DFT results

Task: estimate the hybrid DFT (HSE06) result for Mg and Nb co-doped wurtzite GaN (8.33% and 4.17% of cation sites, respectively) (unstressed, disorder represented by a single Ga42Mg4Nb2N48 quasirandom cell) (remark: this method missed its lab check).
Answer: calculated band gap (counting any defect levels) 3.17 eV

Q: What does r²SCAN+rVV10 give for a shorted MIM capacitor with a wurtzite Al0.67Sc0.33N(0001) dielectric and Al(111) electrodes (8 cation planes thick, ordered alloy with zigzag chains of the rarer cation, fcc Al strained to fit the film, abrupt single-domain model, with 1/3 N removed for each outermost cation at its top interface, polarized toward the top interface, at the interface that the polarization points toward) (remark: not checked against measurements; an electrode reconstructed)?
A: The areal density of contacts from the film's Al to the electrode's Al is 7.2 per nm², the shortest length of contacts from the film's Al to the electrode's Al is 2.66 Å, the mean length of contacts from the film's Al to the electrode's Al is 2.69 Å, the areal density of contacts from the film's Sc to the electrode's Al is 10.9 per nm², the shortest length of contacts from the film's Sc to the electrode's Al is 2.94 Å and the mean length of contacts from the film's Sc to the electrode's Al is 3.03 Å.

Task: estimate the B3LYP-D4/C-PCM with 12 explicit outer waters result for [Ir(OH)4(H2O)2](aq) (octahedral, S = 1/2).
Answer: mean bond length from Ir to hydroxide 1.983 Å, mean bond length from Ir to water 2.095 Å, mean number of hydrogen bonds donated to the outer waters 7 and mean number of hydrogen bonds accepted from the outer waters 6.7

Task: estimate the hybrid DFT (HSE06) result for a Ge dangling bond (backed by two Ge and one Si) near the interface of SiO2 on relaxed Si0.25Ge0.75(001) (0.5 Å into the Si0.25Ge0.75 from interface 2) (remark: one site in one model; one charge is only metastable; this method failed its lab check on Si and SiC).
Answer: transition level above valence band of Si0.25Ge0.75 (+1/0) -0.54 eV

Task: estimate the r²SCAN+rVV10 result for BEt3 adsorbed on α-cristobalite SiO2(101) with 4.9 single silanols per nm² (coverage 0.61 per nm², intact).
Answer: shortest nonbonded distance from adsorbate B to surface O 2.23 Å and largest change in B-C bond length on adsorption 0.022 Å

Q: What does r²SCAN on r²SCAN+rVV10 geometries give for reacted HfBr4 (split into Br2Hf (on W) and 2 × Br (on W)) on bare W(110) slab (adsorbed at an areal density of 0.88/nm²) (remark: other products may be lower)?
A: The work function with the adsorbate is 4.15 eV.

Task: estimate the scalar-relativistic r²SCAN result for a pair of neutral Ne and Te atoms in vacuum (lowest-energy electronic state found).
Answer: highest occupied orbital energy (3 Å apart) -5.45 eV and highest occupied orbital energy (3.25 Å apart) -5.47 eV

Q: What does r²SCAN+rVV10+SOC give for Y atom occupying the N lattice site of a freestanding h-BN single layer (remark: the conduction band edge is a weakly bound state; such values missed their lab check)?
A: The transition level below conduction band (+2/+1) is 6.19 eV.

Task: estimate the transition-state theory on r²SCAN+rVV10 result for the reaction Hf(OtBu)4 → C16H35HfO4* + H* (by C-H scission; Hf(OtBu)4 = tetrakis(tert-butoxo)hafnium) at a full inhibitor layer of trimethoxy(propyl)silane (bound by Si(nPr)(OMe)3 → SiC6H15O3* + ½ H2; 1.9 per nm²) on Ru(0001) (clean surface) (lateral cell area 1.57 nm², under 10 Pa of gas) (remark: not checked against measurements; an unconfirmed saddle; the inhibitors move aside, over an unknown barrier; with estimated vibrations).
Answer: Arrhenius activation energy of the reaction from the adsorbed state (250 °C) 1.18 eV, log10 of the prefactor of the reaction from the adsorbed state in s⁻¹ (250 °C) 11.4, log10 of the rate constant of the reaction from the adsorbed state in s⁻¹ (250 °C) 0.0, log10 of the reverse rate constant in s⁻¹ (250 °C) 5.8 and log10 of the reaction probability per collision (250 °C) -12.2

Q: What does PBEsol (partly with r²SCAN force constants) + T-matrix and Boltzmann transport give for an aluminum interstitial defect (Al(i)) in 4H-silicon carbide (4H, q = +3, without phonon-carrier scattering, n_def = 1×10²⁰ cm⁻³) (remark: the same calculation in r2SCAN missed its lab check on dopants that give free carriers; the defect's scattering is probably a little low)?
A: The lattice thermal conductivity at 300 K (perpendicular to c) is 261 W/(m K) and the lattice thermal conductivity at 300 K (along c) is 235 W/(m K).

Q: What does rev-vdW-DF2//r²SCAN+rVV10 give for the reaction Si2H5* → SiH(SiH3)* + H* (decomposition of an adsorbed fragment; the group's H moves to a surface Ge atom that is two bonds from its site, and its Si atom bonds to a surface Ge atom that is two bonds from its site) at the two atoms of one dimer (Ge-Si2H5 and Ge-H) on Ge-terminated Si(001)-(2×1), clean apart from the reaction site, with Ge as the top atomic layer (surface supercell of 2.36 nm²) (remark: not checked against measurements; a state with two lone dangling bonds may have a lower, spin-polarized form)?
A: The reaction energy is 0.40 eV.

Q: What does optB88-vdW//r²SCAN+rVV10 give for tricarbonyl(trimethylenemethane)ruthenium adsorbed on a full inhibitor layer of acetic acid (bound by AcOH → C2H3O* + O* + ½ H2; 3.9 per nm²) on Mo(110) (clean surface) (supercell area of 1.54 nm²) (remark: not checked against measurements; the inhibitors move aside, over an unknown barrier)?
A: The molecular adsorption energy (negative if bound) is -0.63 eV.

Task: estimate the HSE06 (partly with r²SCAN force constants) + T-matrix and Boltzmann transport result for interstitial Li in zinc-blende BP (space group F-43m) (charge +1, no free-carrier scattering, 1e20 defects/cm³) (remark: the same calculation in r2SCAN missed its lab check on dopants that give free carriers).
Answer: lattice thermal conductivity at 300 K (with only the defect's force-constant change, as if it had no mass) 417 W/(m K)

Q: What does DFT (r2SCAN) give for a Zn atom (neighbours O at 1.93, 1.95, 1.98 and 2.16 Å; nearest metal Ga at 2.76 Å; 4.8 Å from the defect) at an O vacancy (charge +1; the missing O was bonded to 2 Ga and 2 Zn; nearest metals Ga at 1.8 Å, Zn at 2.2 Å, Zn at 2.4 Å, Ga at 3.0 Å and Zn at 3.1 Å) in amorphous In-Ga-Zn oxide (In:Ga:Zn = 1:3:6) (remark: a learned potential made the glass; it may ionize in a larger cell; this form is never the stable one in HSE06)?
A: The net s spin on the atom (in its PAW sphere) is 0.008 electrons, the net p spin on the atom (in its PAW sphere) is 0.005 electrons and the net d spin on the atom (in its PAW sphere) is 0.003 electrons.

Task: estimate the scalar-relativistic CCSD(T) result for an isolated pair of neutral B and Lu atoms (lowest electronic state found, relative to the separate atoms) (remark: not checked against measurements).
Answer: interaction energy (0.5 Å apart) 553.4 eV, interaction energy (0.6 Å apart) 310.7 eV, interaction energy (0.7 Å apart) 183.4 eV, interaction energy (0.8 Å apart) 109.6 eV, interaction energy (0.9 Å apart) 65.63 eV and interaction energy (1 Å apart) 39.56 eV

Q: What does DFT (LDA) give for perovskite (SrTiO3)_8 containing 4 substitutional Ba at Sr positions (one quasi-random cell, (001) film at -1% biaxial strain, space group P42mc, pseudocubic axes a ≤ b) (remark: the same calculation in PBEsol on the r2SCAN+rVV10 structure missed its lab check; for one orientation of the dopants)?
A: The optical permittivity along a is 6.43, the optical permittivity along b is 6.43 and the optical permittivity along c is 5.93.

Task: estimate the r²SCAN+rVV10 result for the reaction [C6H6N]* + MoCl5 → Cl* + [C6H6N]MoCl4 at a full inhibitor layer of aniline (bound by aniline → C6H6N* + ½ H2; 4.3 per nm²) on bare NiAl(110) (0.92 nm² cell) (remark: not checked against measurements; other bonds change too).
Answer: reaction energy (from the separated reactants to the adsorbed products) -1.81 eV and reaction energy (from the separated reactants to the separated products) -0.44 eV

Q: What does rev-vdW-DF2 give for (CH3)3CN-covered Si-terminated Mo3Si(110) (A = 1.35 nm²) (remark: not checked against measurements; the surface itself rearranges; a forced packing, past saturation)?
A: The mean formation energy per adsorbate (4.4 per nm², against CH4(g), NH3(g) and H2(g)) is 3.00 eV and the mean formation energy per adsorbate (5.2 per nm², against CH4(g), NH3(g) and H2(g)) is 3.72 eV.

Q: What does optB88-vdW//rev-vdW-DF2 give for the CH3CHCH2* → CH3CCH2* + H* step on the Al-terminated γ-TiAl(110) slab (remark: not checked against measurements)?
A: The reaction energy (each species adsorbed separately) is -0.36 eV.

Task: estimate the LAK on r²SCAN geometries result for a Ga atom (bonded to 4 O; 2.46 Å from the defect) at interstitial H (charge +1; as a hydroxyl; nearest metals Ga at 2.4 Å, Ga at 2.5 Å, In at 2.6 Å, In at 2.9 Å and In at 3.1 Å) in amorphous In-Ga oxide (In:Ga = 1:2) (remark: such values missed their lab check; a learned potential made the glass).
Answer: quadrupole coupling C_Q of ⁷¹Ga 8.0 MHz

Task: estimate the r²SCAN+rVV10 result for GaN(0001), with OH on three in four of the top Ga atoms and H2O on the rest, after adsorbing 1.0 HF per nm² (1.05 nm² cell) (remark: from a provisional projection; the polar slab has an unscreened field; the starting surface has a lower form).
Answer: mean H-O ICOHP (added H bonded to 1 O) -7.89 eV and mean H-O bond order ICOBI (added H bonded to 1 O) 0.60

Q: What does transition-state theory on rev-vdW-DF2//r²SCAN+rVV10 give for trimethylaluminium adsorbed on a full inhibitor layer of acetic acid (bound by AcOH + OH* → C2H3O2* + H2O; 5.4 per nm²) on a-Al2O3 with an OH site density of 7.2 sites/nm² (lateral cell area 1.11 nm², under 10 Pa of gas) (remark: not checked against measurements; one patch of a glass that a learned potential made; the reference layer relaxed to a lower form; the slab has a lower form; with estimated vibrations)?
A: The log10 of the equilibrium fractional coverage by the intact molecule, ignoring reactions (250 °C) is -4.0.

Q: What does ωB97M-V/C-PCM//B3LYP-D4 with no outer waters give for the ligand exchange [Cu(H2O)6]²⁺ + C2H4NO2⁻ ⇄ [Cu(C2H4NO2)(H2O)4]⁺ + 2 H2O in aqueous medium (ligand, in any protonation state: glycinate) (remark: the same calculation in ωB97M-V/SMD missed its lab check)?
A: The log10 of the binding constant at 25 °C is 23.2.

Task: estimate the DFT (PBEsol) result for anatase TiO2 with 1 Zn for Ti and 2 interstitial H in 8 formula units (lowest arrangement found, stress-free, space group P1) (remark: not checked against measurements).
Answer: lowest zone-center optical phonon (26-atom cell, no LO-TO splitting) 77 cm-1 and highest zone-center optical phonon (26-atom cell, no LO-TO splitting) 2910 cm-1

Q: What does hybrid DFT (HSE06) give for Mg on Dy's site in Dy2O3 (space group Ia-3) (on the 8a site with 6 O neighbours at a mean 2.28 Å) (remark: the host's gap may be too narrow; not checked against measurements; 4f levels left out)?
A: The transition level above valence band (+1/-1) is 0.91 eV and the transition level below conduction band (+1/-1) is 4.56 eV.

Q: What does DFT (r2SCAN) give for an In atom (neighbours O at 2.11, 2.13, 2.19 and 2.19 Å; nearest metal Zn at 3.05 Å; 1.94 Å from the defect) with the most spin in its sphere at an O vacancy (charge +1; the missing O was bonded to 3 In; nearest metals In at 1.9 Å, In at 2.2 Å, In at 2.9 Å, Zn at 3.1 Å and Zn at 3.2 Å) in amorphous In-Zn oxide (In:Zn = 1:5) (remark: not checked against measurements; a learned potential made the glass; it may ionize in a larger cell; this method's Ga and In couplings were 30 to 70% too small in two measured radicals; the isotropic part lacks core polarization; this form is never the stable one in HSE06)?
A: The isotropic ¹¹⁵In hyperfine coupling is 1814 MHz, the principal ¹¹⁵In hyperfine value (smallest in size) is 1763 MHz, the principal ¹¹⁵In hyperfine value (middle in size) is 1770 MHz and the principal ¹¹⁵In hyperfine value (largest in size) is 1910 MHz.

Task: estimate the r²SCAN+rVV10 result for the etch step (*Ge)GeF3 + HF(g) + HF(g) → *GeH + GeF4(g) + HF(g) (HF breaking the last Ge-Ge back bond, with a second HF as the proton's relay; once the site has reacted with 2 HF) on H/Ge(100)-(2×1) with H-Ge-Ge-H dimers (in-plane cell area of 1.28 nm²) (remark: other bonds change too; the saddle covers only part of the step).
Answer: zero-point correction to the activation barrier (from the adsorbed state) -0.19 eV and zero-point correction to the transition-state energy (relative to the separated reactants) -0.02 eV

Q: What does PBEsol ΔSCF on r²SCAN+rVV10 geometries give for an F atom (in C2F3O2; bonded to C; one of 3 alike) of the adsorbed product of the step OH* + CF3COOH → O2CCF3* + H2O on surface-hydroxylated m-ZrO2(-111) (4.5 OH_br/nm²) (adsorbed at an areal density of 0.75/nm²) (remark: not checked against measurements; the product may have lower forms)?
A: The core-level F 1s binding-energy shift (relative to F bonded to C in gaseous CF3COOH) is -1.51 eV.

Q: What does B2GP-PLYP-D3(BJ)//ωB97X-D3(BJ) give for the gas-phase dissociative electron attachment e⁻ + V(OMe) → V + OCH3⁻ (remark: not checked against measurements; a ground state's spin is unsure)?
A: The thermochemical threshold energy at 0 K is 2.24 eV.

Q: What does transition-state theory on r²SCAN+rVV10 give for bis(ethylcyclopentadienyl)ruthenium adsorbed on a full inhibitor layer of ethanol (bound by EtOH + OH* → C2H5O* + H2O; 5.9 per nm²) on a-HfO2 with an OH site density of 6.7 sites/nm² (lateral cell area 1.19 nm², under 10 Pa of gas) (remark: not checked against measurements; one patch of a glass that a learned potential made; with estimated vibrations)?
A: The log10 of the equilibrium fractional coverage by the intact molecule, ignoring reactions (250 °C) is -7.7.

Task: estimate the LC-ωPBE-D3(BJ)/SMD//B3LYP-D4 result for HCl-induced B–O bond rupture in aqueous solution for the borosilicate glass model B(OH)2-OSi(OH)3 (with 3 extra water molecules treated explicitly, 1 mol L⁻¹ preassembled etchant, via an associative pathway) (remark: this method missed its lab check).
Answer: Gibbs energy of the reactant complex relative to the separated reactants (25 °C) 8.4 kJ/mol, Gibbs energy of the first transition state relative to the separated reactants (B-Cl forms, 25 °C) 80.1 kJ/mol, Gibbs energy of the first intermediate relative to the separated reactants (adduct, 25 °C) 60.9 kJ/mol, Gibbs energy of the second intermediate relative to the separated reactants (adduct, 25 °C) 78.7 kJ/mol, Gibbs energy of the third transition state relative to the separated reactants (B-O breaks, 25 °C) 93.2 kJ/mol and Gibbs energy of the product complex relative to the separated reactants (25 °C) 67.2 kJ/mol

Q: What does DFT (PBEsol) give for a titanium dopant on a ruthenium site (Ti(Ru)) in cubic RuSi (ruthenium monosilicide) (space group Pm-3m) (remark: it's magnetic in only some functionals)?
A: The local magnetic moment of the Ti defect atom along the cell's is 0.00 μB.